| Crystal | Space group | lab value | Theory | Result |
|---|---|---|---|---|
| Cl3RbSr | Pnma, No. 62 | - | r2SCAN | calculated density 2.77 g/cc; formation energy with respect to competing phases 15 meV atom⁻¹; cohesive energy per atom 3.88 eV per atom |
| BiIn15S16Se8 | Cm, No. 8 | - | HSEsol | calculated density 4.17 g/cc |
| B4Mg3 | Immm, No. 71 | - | r2SCAN | calculated density 2.50 g/cc; formation energy with respect to competing phases 97 meV atom⁻¹; cohesive energy per atom 4.33 eV per atom; DOS(E_F) 0.16 per eV per atom |
| HgMo2Te4 | P-6m2, No. 187 | - | r2SCAN+rVV10 | calculated density 8.13 g/cc; formation energy with respect to competing phases 17 meV atom⁻¹; cohesive energy per atom 3.50 eV per atom |
| RhSr | Cmcm, No. 63 | - | r2SCAN | calculated density 5.74 g/cc; formation energy with respect to competing phases 2 meV atom⁻¹; cohesive energy per atom 3.85 eV per atom; DOS(E_F) 0.57 per eV per atom |
| CsLu2CuTeSe3 | P3m1 | - | r2SCAN+rVV10 | calculated density 6.79 g/cc; formation energy with respect to competing phases 92 meV atom⁻¹; cohesive energy per atom 4.62 eV per atom |
| spinel ZnGa2O4 | Fd-3m | density = 6.08 g/cm³ (spinel, X-ray density) | r2SCAN | calculated density 6.18 g/cc; formation energy with respect to competing phases -54 meV atom⁻¹; cohesive energy per atom 4.66 eV per atom |
| BaKNiO6U | P4/nmm, No. 129 | - | r2SCAN | calculated density 6.92 g/cc; formation energy with respect to competing phases 56 meV atom⁻¹; cohesive energy per atom 5.59 eV per atom |
| HfMgN3Sc | C2/m, No. 12 | - | r2SCAN | calculated density 7.12 g/cc; formation energy with respect to competing phases 6 meV atom⁻¹; cohesive energy per atom 6.25 eV per atom |
| NiSc3 | Pnma, No. 62 | - | r2SCAN | calculated density 3.92 g/cc; formation energy with respect to competing phases -5 meV atom⁻¹; cohesive energy per atom 4.44 eV per atom; DOS(E_F) 1.08 per eV per atom |
| Hf3C2Bi2 | R-3m | - | r2SCAN | calculated density 11.75 g/cc; formation energy with respect to competing phases -31 meV atom⁻¹; cohesive energy per atom 6.34 eV per atom; DOS(E_F) 0.23 per eV per atom |
| NaPSn | R3m, No. 160 | - | r2SCAN+rVV10 | calculated density 3.75 g/cc; formation energy with respect to competing phases 27 meV atom⁻¹; cohesive energy per atom 3.08 eV per atom |
| Li2Mo3S4 | P-1 | - | r2SCAN | calculated density 4.80 g/cc; formation energy with respect to competing phases 7 meV atom⁻¹; cohesive energy per atom 4.62 eV per atom |
| CrB-type CoY | Cmcm, No. 63 | - | r2SCAN+rVV10 | calculated density 5.95 g/cc; formation energy with respect to competing phases 10 meV atom⁻¹; cohesive energy per atom 4.75 eV per atom; DOS(E_F) 0.26 per eV per atom |
| KSc(CO3)2 | I-42d | - | r2SCAN | calculated density 2.46 g/cc; formation energy with respect to competing phases 72 meV atom⁻¹; cohesive energy per atom 5.91 eV per atom |
| C3Mo2Tc2 | P-6m2, No. 187 | - | r2SCAN | calculated density 9.34 g/cc; formation energy with respect to competing phases 22 meV atom⁻¹; DOS(E_F) 0.30 per eV per atom |